Calculations on Li8SnO6 (octalithium stannate) (R-3) with r2SCAN+rVV10 yield a lowest zone-centre optical mode frequency of 205 cm^-1 and a max. Gamma-point phonon frequency (incl. LO/TO splitting) of 774 cm^-1.
Calculations on Pb2SnBrF5 (P4mm) with r2SCAN+rVV10 yield a lowest zone-centre optical mode frequency of -38 cm^-1 and a max. Gamma-point phonon frequency (incl. LO/TO splitting) of 411 cm^-1.
Calculations on ordered K0.5Na0.5BeF3 (C2/c) with r2SCAN+rVV10 yield a lowest zone-centre optical mode frequency of 35 cm^-1 and a max. Gamma-point phonon frequency (incl. LO/TO splitting) of 1054 cm^-1.
With r²SCAN, we obtain for BaCu2Sb2 (I4/mmm) a lowest zone-centre optical mode frequency of -67 cm^-1 and a maximum phonon frequency ω_max at the Gamma point (no NAC) of 161 cm^-1.